First-principles data

| compound | system | functional | remark | result |
|---|---|---|---|---|
| clean Cu(111) | reaction [C6H6N]* + Hf(OtBu)4 → OtBu* + [C6H6N]Hf(OtBu)3 (Hf(OtBu)4 = tetrakis(tert-butoxo)hafnium) at a full inhibitor layer of aniline (bound by aniline → C6H6N* + ½ H2; 5.4 per nm²), simulation cell cross-section 1.48 nm² | rev-vdW-DF2//r2SCAN+rVV10 | not checked against measurements; a surface atom is drawn up, over an unknown barrier | reaction energy (from the separated reactants to the adsorbed products) 0.96 eV; reaction energy (from the separated reactants to the separated products) 2.08 eV |
| surface reaction MoCl_ad → Mo_ad + Cl_ad on Si/Mo(110) (Si precoverage 14.3 atoms nm⁻²) | cell cross-section 1.12 nm^2 | r2SCAN+rVV10//rev-vdW-DF2 | this method puts whole depositions too far uphill; the surface itself rearranges | reaction energy (each species adsorbed separately) 0.09 eV |
| the reaction CpH* → (Cp)* + H* on N/Ti-terminated TiN(100) | - | r2SCAN+rVV10//rev-vdW-DF2 | not checked against measurements | reaction energy (each species adsorbed separately) -0.53 eV |
| clean Ru(0001) | reaction AlMe3 → AlMe2* + Me* (AlMe3 = trimethylaluminium) at a full inhibitor layer of (dimethylamino)trimethylsilane (bound by SiMe3(NMe2) → SiC5H14N* + ½ H2; 1.9 per nm²), less one molecule per cell,, simulation cell cross-section 1.57 nm² | optB88-vdW//r2SCAN+rVV10 | not checked against measurements | reaction energy (from the separated reactants to the adsorbed products) -1.83 eV |
| amorphous Al2O3 with 7.2 OH per nm² | reaction O-H* + MoOCl4 → O-MoOCl3* + HCl, 1.11 nm² cell | optB88-vdW//r2SCAN+rVV10 | not checked against measurements; one patch of a glass that a learned potential made; other bonds change too; the slab has a lower form | reaction energy (from the separated reactants to the adsorbed products) -1.65 eV; reaction energy (from the separated reactants to the separated products) -1.11 eV; desorption energy of the gaseous product 0.54 eV |
| the reaction Al(CH3)Cl2* → AlCl2* + CH3* on Al/Rh-terminated RhAl(110) | - | optB88-vdW//rev-vdW-DF2 | this method puts whole depositions too far uphill | reaction energy (each species adsorbed separately) 0.12 eV |
| SiF3(a) → SiF2(a) + F(a) on the Si-terminated (110) face of Mo3Si | - | rev-vdW-DF2 | not checked against measurements | reaction energy (each species adsorbed separately) 0.35 eV |
| the reaction IrO(Cp)* → IrO* + (Cp)* on Ir(111) | - | r2SCAN+rVV10//rev-vdW-DF2 | this method puts whole depositions too far uphill | reaction energy (each species adsorbed separately) -0.67 eV |
| CH3CH(CH)NC(CH3)NCH(CH3)CH3(a) → CH3CH(CH3)NC(CH3)N(a) + CH3CHCH(a), CoAl(110), Al/Co termination | - | rev-vdW-DF2 | not checked against measurements; the program warned about an electronic state | reaction energy (each species adsorbed separately) -0.60 eV |
| bare W(110) | reaction SiMe3(NHSiMe3) → Si2C5H16N* + CH3* (SiMe3(NHSiMe3) = hexamethyldisilazane), 1.13 nm² cell | rev-vdW-DF2//r2SCAN+rVV10 | not checked against measurements | reaction energy (from the separated reactants to the adsorbed products, with the surface annealed) -1.82 eV |
| H-covered Si0.5Ge0.5(001)-(2×1) under −2.0% epitaxial strain, commensurate with Si | reaction H* + H* → H2(g) (recombinative desorption) at neighbouring atoms of two dimers in one row (Si-H and Ge-H), periodic surface cell, 2.36 nm² | r2SCAN+rVV10 | not checked against measurements; one random arrangement of the alloy | reaction energy (to the separated products) 2.07 eV; reaction energy (to the adsorbed products, before desorption) 2.01 eV; desorption energy of the gaseous product 0.05 eV |
| a-SiO2 slab with 4.1 surface OH per nm² | reaction O-H* + Hf(NMe2)4 → O-Hf(NMe2)3* + HNMe2 (Hf(NMe2)4 = tetrakis(dimethylamido)hafnium) at a full inhibitor layer of pivalic acid (bound by tBuCOOH + OH* → C5H9O2* + H2O; 2.8 per nm²), less one molecule per cell,, simulation cell cross-section 1.45 nm² | ωB97M-V//r2SCAN+rVV10 | not checked against measurements; one patch of a glass that a learned potential made; the slab has a lower form | reaction energy (from the separated reactants to the adsorbed products) -2.35 eV; reaction energy (from the separated reactants to the separated products) -1.50 eV |
| C2H5(a) → C2H4(a) + H(a) on the Si-terminated (10-12) face of NbSi2 | - | r2SCAN+rVV10//rev-vdW-DF2 | not checked against measurements | reaction energy (each species adsorbed separately) 0.18 eV |
| the reaction Si(CH3)(OC(CH3)(CHC(CH3)(O)))* → acac* + SiCH3* on Co(0001) | acac: acetylacetonate | rev-vdW-DF2 | not checked against measurements | reaction energy (each species adsorbed separately) 0.17 eV |
| a-Si3N4 with 4.3 NH2/nm² and 4.3 NH/nm² | reaction N-H* + Ru(dmpd)2 → N-Ru(dmpd)* + Hdmpd (Ru(dmpd)2 = bis(2,4-dimethylpentadienyl)ruthenium) at a full inhibitor layer of acetic acid (bound by AcOH + NH2* → C2H3O2* + NH3; 4.3 per nm²), less one molecule per cell,, simulation cell cross-section 1.16 nm² | r2SCAN+rVV10 | not checked against measurements; its edge-sharing tetrahedra may be unusually reactive; one patch of a glass that a learned potential made; the slab has a lower form | reaction energy (from the separated reactants to the separated products) 1.20 eV |
| amorphous hydrogenated silicon carbonitride (a-SiCN:H) containing 39 at.% hydrogen (Si36N22C28H54 model) | reaction Si-N + HBr → Si-Br + H-N of one molecule with one Si-N bond, at one 1.77 Å bond picked for a low transition state, with the attacked Si bonded to 1 H, 1 N and 2 C, and the leaving N to 1 H and 2 Si at angles of 114° and 121° to the bond | r2SCAN on r2SCAN+rVV10 geometries | the same calculation in r2SCAN+rVV10 missed its lab check on reaction energies; the glass is a bond-switching model | reaction energy (from the free gas and the empty glass, negative if favourable) -1.37 eV |
| a-HfO2 slab with 6.7 surface OH per nm² | reaction O-H* + HfCp(NMe2)3 → O-Hf(C5H5)(NMe2)2* + HNMe2 (HfCp(NMe2)3 = (cyclopentadienyl)tris(dimethylamido)hafnium) at a full inhibitor layer of 3-hexyne (bound by hexyne + H* → C6H11*; 2.5 per nm²), simulation cell cross-section 1.19 nm² | optB88-vdW//r2SCAN+rVV10 | not checked against measurements; a surface atom is drawn up, over an unknown barrier; one patch of a glass that a learned potential made | reaction energy (from the separated reactants to the adsorbed products) 0.21 eV; reaction energy (from the separated reactants to the separated products) -0.16 eV |
| the reaction Si3H8* → SiH3SiH2* + SiH3* on Si-terminated PtSi(011) (axes b < a < c) | - | optB88-vdW//rev-vdW-DF2 | not checked against measurements | reaction energy (each species adsorbed separately) -1.52 eV |
| reaction SiCl2N(CH3)2* → SiClN(CH3)2* + Cl* on Si-terminated ZrSi2(021) (axes c < a < b) | - | rev-vdW-DF2 | not checked against measurements | reaction energy (each species adsorbed separately) -0.61 eV |
| dissociation step SiBr3N(CH3)2(a) → N(CH3)2(a) + SiBr3(a) on the Si-terminated C49-TiSi2(021) slab (bulk cell with a < c < b) | - | r2SCAN+rVV10//rev-vdW-DF2 | not checked against measurements | reaction energy (each species adsorbed separately) -0.95 eV |
| otherwise H-terminated Si0.25Ge0.75(001)-(2×1) | reaction Ge2H6(g) → GeH3* + GeH3* (dissociative adsorption) at the two atoms of one dimer (bare Si and bare Si), periodic surface cell, 2.51 nm² | rev-vdW-DF2//r2SCAN+rVV10 | not checked against measurements; one random arrangement of the alloy; other bonds change too; the product isn't quite the equation's | reaction energy (from the separated reactants to the product) -1.21 eV |
| a-WO3 with 4.1 OH/nm² (W native oxide model) | reaction [C4H9S]* + MoO2Cl2 → Cl* + [C4H9S]MoO2Cl at a full inhibitor layer of butanethiol (bound by BuSH + OH* → C4H9S* + H2O; 4.1 per nm²), simulation cell cross-section 1.46 nm² | HSE06-D3(BJ)//r2SCAN+rVV10 | not checked against measurements; one patch of a glass that a learned potential made | reaction energy (from the separated reactants to the adsorbed products) -0.67 eV |
| amorphous organosilicate dielectric (SiCOH) averaging 0.67 methyl groups per silicon atom (simulated as Si27C18O45H54) | reaction Si-CH3 + NH3 → Si-NH2 + CH4 of one molecule with one Si-CH3 bond, single site chosen for a low-energy product: bond length 1.83 Å, Si under attack with 3 O and 1 C neighbors, departing C with 3 H and 1 Si neighbors and angles to the bond of 110°, 111° and 113° | PBE0-D3(BJ) on r2SCAN+rVV10 geometries | the same calculation in r2SCAN+rVV10 missed its lab check on reaction energies; the glass is a bond-switching model | reaction energy (from the free gas and the empty glass, with the by-product removed to the gas, negative if favourable) -0.75 eV |
| amorphous organosilicate dielectric (SiCOH) with a CH2 bridge fraction of 0.25 (model composition Si32C16O48H32) | reaction Si-C + HF → Si-F + H-C of one molecule with one Si-C bond, 3-bond average, typical sites | r2SCAN+rVV10 | this method missed its lab check on reaction energies; the glass is a bond-switching model | reaction energy (from the free gas and the empty glass, negative if favourable) -0.76 eV |